Calculations on an ordered monolayer of the carboxylic acid C13H26O2 (R-COOH → RCOO* + ½ H2, R = dodecyl) on pristine W(110) (4.04 molecules per nm², 2 per cell) with optB88-vdW on rev-vdW-DF2 geometries (remark: not checked against measurements; noisy by about 0.05 eV) yield a bare-substrate work function of 5.07 eV. Calculations on an ordered monolayer of the thiol C2H6S (R-SH → RS* + ½ H2, R = ethyl) on bare Au(111) (5.49 molecules per nm², 2 per cell) with BEEF-vdW on rev-vdW-DF2 geometries (remark: not checked against measurements; without the herringbone reconstruction) yield a bare-substrate work function of 5.37 eV. With optB88-vdW on rev-vdW-DF2 geometries, we obtain for an ordered monolayer of the phosphonic acid C6H7O3P (R-PO(OH)2 → RPO3H* + ½ H2, R = phenyl) on pristine Cu(111) (3.64 molecules per nm², 1 per cell) (remark: not checked against measurements; noisy by about 0.05 eV) a bare-substrate work function of 5.08 eV. With optB88-vdW on rev-vdW-DF2 geometries, we obtain for an ordered monolayer of the phosphonic acid C6H7O3P (R-PO(OH)2 → RPO3* + H2, R = phenyl) on pristine Mo(110) (4.77 molecules per nm², 2 per cell) (remark: not checked against measurements; noisy by about 0.05 eV) a bare-substrate work function of 4.85 eV. Calculations on an ordered monolayer of the thiol C12H10S (R-SH → RS* + ½ H2, R = biphenyl-4-yl) on bare Ag(111) (4.63 molecules per nm², 2 per cell) with optB88-vdW on rev-vdW-DF2 geometries (remark: not checked against measurements; noisy by about 0.05 eV) yield a bare-substrate work function of 4.78 eV. With optB88-vdW on rev-vdW-DF2 geometries, we obtain for an ordered monolayer of the phosphonic acid C11H26NO3P (R-PO(OH)2 → RPO3H* + ½ H2, R = 11-aminoundecyl) on pristine Ru(0001) (4.54 molecules per nm², 2 per cell) (remark: not checked against measurements; noisy by about 0.05 eV) a bare-substrate work function of 5.32 eV. With r²SCAN+rVV10 on rev-vdW-DF2 geometries, we obtain for an ordered monolayer of the thiol C12H26S (R-SH → RS* + ½ H2, R = dodecyl) on pristine Ir(111) (5.24 molecules per nm², 1 per cell) (remark: not checked against measurements) a bare-substrate work function of 5.64 eV. With optB88-vdW on rev-vdW-DF2 geometries, we obtain for an ordered monolayer of the carboxylic acid C7H6O2 (R-COOH → RCOO* + ½ H2, R = phenyl) on pristine Co(0001) (3.17 molecules per nm², 1 per cell) (remark: not checked against measurements; noisy by about 0.05 eV) a bare-substrate work function of 5.24 eV. With BEEF-vdW on rev-vdW-DF2 geometries, we obtain for an ordered monolayer of the carboxylic acid C19H38O2 (R-COOH → RCOO* + ½ H2, R = octadecyl) on pristine Ta(110) (5.21 molecules per nm², 2 per cell) (remark: not checked against measurements) a bare-substrate work function of 5.01 eV.